Calculated properties

NiRuY2 in P4/mmm
functional: r2SCAN
bulk modulus B: 103 GPa

Au2Br6Np in C2/c
functional: r2SCAN+rVV10
shortest Au–Br bond length: 2.43 Å
shortest Np–Br bond length: 2.65 Å

S4Yb2Zn in Pnma
functional: r2SCAN
abs(m_spin) on Yb (SOC): 0.65 μ_B

Al2Co2Mn2PtRh in P-4m2
functional: r2SCAN
real relative permittivity (n² − k²) at 633 nm: 11
imaginary part of the dielectric function at 633 nm: 16

Ga2VCl8 in C2/c
functional: r2SCAN+U+rVV10
E_form: -1.39 eV/atom

IrLa4Ni in C2/m
functional: r2SCAN
saturation magnetic polarisation J_s: 0.044 T
P(E_F): 1 %

Hf2Zr3Si4 in P21/c
functional: r2SCAN
mean Hf Bader volume: 16.2 Å3
mean Zr Bader volume: 14.5 Å3
mean Si Bader volume: 22.0 Å3

GePt5Sb in P4/mmm
functional: r2SCAN
EFG tensor eigenvalue V_zz for Ge: 1.07 ×10²¹ V/m²
asymmetry parameter of the electric field gradient at Ge: 0.00
magnitude of the Ge quadrupole coupling constant: 5.09 MHz
max. NQR freq. (Ge): 0.849 MHz
EFG tensor eigenvalue V_zz for Sb: 5.10 ×10²¹ V/m²
asymmetry parameter of the electric field gradient at Sb: 0.00

LaAsO3 in R3m
functional: r2SCAN
5d orbital population per La atom (occupied states): 1.1
occupied La 5d band centre relative to the VBM: -2.53 eV
4f orbital population per La atom (occupied states): 0.2
occupied La 4f band centre relative to the VBM: -1.75 eV
4s orbital population per As atom (occupied states): 1.3
occupied As 4s band centre relative to the VBM: -6.41 eV

MgTa3Ru4 in I4/mmm
functional: r2SCAN
real relative permittivity (n² − k²) at 633 nm: 16
imaginary part of the dielectric function at 633 nm: 26

C6H9KO8 in P21
functional: r2SCAN+rVV10
E_form: -0.88 eV/atom

Bi2STe2 in P21/m
functional: r2SCAN+rVV10
mean Bi Bader volume: 26.2 Å3
mean Te Bader volume: 39.5 Å3
mean S Bader volume: 30.7 Å3

Ta3SnC2 in P63/mmc
functional: r2SCAN
V/N: 14.0 Å³ per atom

La2MgS3 in P-3m1
functional: r2SCAN
imaginary part of the dielectric constant due to interband transitions at 0.5 eV: 16
imaginary part of the dielectric constant due to interband transitions at 0.75 eV: 2.8
imaginary part of the dielectric constant due to interband transitions at 1 eV: 2.7
imaginary part of the dielectric constant due to interband transitions at 1.25 eV: 9.6
imaginary part of the dielectric constant due to interband transitions at 1.5 eV: 18
imaginary part of the dielectric constant due to interband transitions at 2 eV: 3.4

L12 InLa3 in Pm-3m
functional: r2SCAN
5d orbital population per La atom (occupied states): 2.3
DOS-weighted average of E − E_F over occupied La 5d states: -1.03 eV
4f orbital population per La atom (occupied states): 0.1
DOS-weighted average of E − E_F over occupied La 4f states: -0.73 eV
5s orbital population per In atom (occupied states): 1.2
DOS-weighted average of E − E_F over occupied In 5s states: -5.15 eV

Mg3YZn in P21/m
functional: r2SCAN
CIELAB lightness: 84
a*: -2
yellowness (b*): 2
C* (CIELAB color): 3